{"compound": "In2Ir3ScZr", "space_group": "No. 6", "method": "r²SCAN", "mean distance from Sc to its 11 nearest neighbours [Å]": 2.965, "mean distance from Zr to its 11 nearest neighbours [Å]": 2.965}